DFT results

Q: What does HSE06 on r²SCAN geometries give for an O atom (neighbours Ga at 1.84 Å (which has 4 O), Ga at 1.95 Å (3 O), Zn at 2.03 Å (4 O), Zn at 2.38 Å (5 O); 3.26 Å from the defect) at an O vacancy (charge 0; the missing O was bonded to 2 Ga and 1 Zn; nearest metals Ga at 1.5 Å, Ga at 1.5 Å, Zn at 2.3 Å, Ga at 2.9 Å and Ga at 3.3 Å) in amorphous oxide of Ga and Zn in the atomic ratio 2:1 (remark: such values missed their lab check; a learned potential made the glass)?
A: The ¹⁷O quadrupole coupling C_Q (eQV_zz/h) is -3.87 MHz and the electric field gradient asymmetry parameter is 0.78.

Task: estimate the HSE06 on r²SCAN geometries result for an O atom (bonded to 2 Ga and 2 Zn; to 1 Ga and 2 Zn without the defect; 3.75 Å from the defect) at an O vacancy (charge +2; the missing O was bonded to 1 Ga and 2 Zn; nearest metals Ga at 1.9 Å, Zn at 2.6 Å, Zn at 3.0 Å, Ga at 3.0 Å and Zn at 3.6 Å) in amorphous oxide of Ga and Zn in the atomic ratio 1:2 (remark: such values missed their lab check; a learned potential made the glass).
Answer: ¹⁷O quadrupole coupling C_Q (eQV_zz/h) 3.02 MHz

Q: What does LAK on r²SCAN geometries give for an O atom (bonded to 1 In and 3 Zn; 3.58 Å from the defect) at an O vacancy with one H 3.4 Å away (charge -1; as H on metal; the missing O was bonded to 3 In and 1 Zn; the metals nearest to the vacant site are In at 1.7 Å, Zn at 2.0 Å, Zn at 2.2 Å, Zn at 2.7 Å and Zn at 3.0 Å) in amorphous oxide of In and Zn in the atomic ratio 1:3 (remark: such values missed their lab check; a learned potential made the glass; it may ionize in a larger cell; metals trap two of the electrons, and in HSE06 such forms are almost never as stable as charge +1; the sign means little, as η is near 1)?
A: The ¹⁷O quadrupole coupling C_Q (eQV_zz/h) is -3.89 MHz.

Task: estimate the r²SCAN with semicore states result for an O atom (bonded to 2 In and 1 Ga at 1.90 to 2.18 Å) in amorphous In-Ga oxide (In:Ga = 3:1) (defect-free, quenched sample 7) (remark: such values missed their lab check; a learned potential made the glass).
Answer: ¹⁷O quadrupole coupling C_Q (eQV_zz/h) 4.51 MHz

Task: estimate the LAK on r²SCAN geometries result for an O atom (bonded to 3 In and 1 Zn; 3.50 Å from the defect) at an O vacancy holding two H (charge +2; as one H on metal and a hydroxyl; the missing O was bonded to 3 In and 1 Zn; nearest metals Zn at 1.8 Å, In at 2.2 Å, In at 2.3 Å, In at 2.8 Å and In at 3.0 Å) in amorphous oxide of In and Zn in the atomic ratio 1:1 (remark: such values missed their lab check; a learned potential made the glass).
Answer: ¹⁷O quadrupole coupling C_Q (eQV_zz/h) 2.80 MHz

Task: estimate the r2SCAN meta-GGA result for an O atom (bonded to 3 Ga; 2.41 Å from the defect) at interstitial H (charge -1; as H on metal; nearest metals Zn at 1.6 Å, Ga at 1.9 Å, Ga at 3.0 Å, Ga at 3.1 Å and Ga at 3.2 Å) in a-In–Ga–Zn–O with cation ratio In:Ga:Zn = 1:2:1 (remark: such values missed their lab check; a learned potential made the glass; usually not the lowest form at this charge).
Answer: ¹⁷O quadrupole coupling C_Q (eQV_zz/h) 5.15 MHz and electric field gradient asymmetry parameter 0.55

Task: estimate the LAK on r²SCAN geometries result for an O atom (bonded to 1 In and 2 Ga; 3.38 Å from the defect) at an O vacancy (charge +2; the missing O was bonded to 3 Ga; nearest metals Ga at 1.7 Å, Ga at 2.3 Å, Ga at 2.3 Å, Ga at 3.4 Å and Ga at 3.6 Å) in a-In–Ga–Zn–O with cation ratio In:Ga:Zn = 1:4:1 (remark: such values missed their lab check; a learned potential made the glass; the sign means little, as η is near 1).
Answer: ¹⁷O quadrupole coupling C_Q (eQV_zz/h) -2.83 MHz

Q: What does HSE06 on r²SCAN geometries give for an O atom (bonded to 2 Ga and 1 Zn; 1.87 Å from the defect) at an O vacancy holding two H (charge +2; as one H on metal and a hydroxyl; the missing O was bonded to 1 Ga and 3 Zn; nearest metals Ga at 1.6 Å, Zn at 2.1 Å, Zn at 2.1 Å, Zn at 2.6 Å and In at 3.4 Å) in amorphous In-Ga-Zn oxide (In:Ga:Zn = 1:3:6) (remark: such values missed their lab check; a learned potential made the glass)?
A: The ¹⁷O quadrupole coupling C_Q (eQV_zz/h) is 3.78 MHz.